Simulation summary

compound, system, theory, remark, result
In₂O₃ (amorphous), "In atom (bonded to 5 O; to 6 O without the defect; 2.68 Å from the defect) at an O vacancy (charge +2; the missing O was bonded to 4 In; nearest metals In at 2.1 Å, In at 2.3 Å, In at 2.6 Å, In at 2.7 Å and In at 3.3 Å)", LAK on r2SCAN geometries, "such values missed their lab check, which had only other elements; a learned potential made the glass", indium-115 quadrupolar coupling C_Q 210 MHz
amorphous In-Ga oxide (In:Ga = 1:1), "In atom (bonded to 5 O at 2.07 to 2.22 Å), defect-free, quenched sample 5", LAK on r2SCAN geometries, "such values missed their lab check, which had only other elements; a learned potential made the glass", indium-115 quadrupolar coupling C_Q 181 MHz
non-crystalline In-Ga oxide of metal composition In:Ga = 3:1, "In atom (bonded to 5 O; 3.48 Å from the defect) at interstitial H (charge -1; as H on metal; nearest metals In at 1.8 Å, In at 2.1 Å, In at 2.8 Å, In at 2.9 Å and In at 3.5 Å)", HSE06 on r2SCAN geometries, "such values missed their lab check, which had only other elements; a learned potential made the glass; usually not the lowest form at this charge", indium-115 quadrupolar coupling C_Q 276 MHz
amorphous In-Zn oxide (In:Zn = 5:1), "In atom (bonded to 5 O; 2.51 Å from the defect) at interstitial H (charge -1; as a hydroxyl; nearest metals In at 2.5 Å, In at 2.6 Å, In at 2.6 Å, In at 2.8 Å and In at 2.9 Å)", r2SCAN meta-GGA, "such values missed their lab check, which had only other elements; a learned potential made the glass; it may ionize in a larger cell; metals trap two of the electrons, and in HSE06 such forms are almost never as stable as charge +1", indium-115 quadrupolar coupling C_Q -257 MHz; η (EFG) 0.52